Calculated properties

ThNi₄Zn (F-43m) was studied in DFT (r2SCAN), where its density equals 10.44 g/cm³, its energy above competing phases equals 44 meV/atom, its cohesive energy equals 4.71 eV/atom and its states at Fermi level equals 0.39 per eV per atom.